DD-PBE0 on HSE06 geometries run on wurtzite AlN, complex formed by Ga substituting for Al and a N interstitial (Ga_Al–N_i), charge +1, spin 1, about Cs symmetry, nucleus: Al with 4 N at 1.84 to 1.88 Å, 2.62 Å from the atom with the most spin, mean of 2 alike finished: ²⁷Al CQ = 13.0 MHz, net spin within the atom's Voronoi cell = 0.027 electrons
PBEsol on HSE06 geometries run on α-Al2O3 (R-3c), C on O's site next to Si on Al's site, charge 0, spin 1/2, about C1 symmetry, nucleus: Al with 5 O at 1.86 to 2.04 Å and 1 C at 2.00 Å, 2.0 Å from the atom with the most spin finished: ²⁷Al CQ = -10.8 MHz, net spin within the atom's Voronoi cell = 0.023 electrons